* V4NiB4 in Immm, (141) surface: r²SCAN work function 4.33 eV
* YPtSi₃(100) surface in I4mm: r²SCAN work function 4.13 eV
* Sc₄ZrAu₅(510) surface in C2/m: r²SCAN work function 3.69 eV
* gamma′-Cu₃Al(100) surface: r²SCAN work function 4.89 eV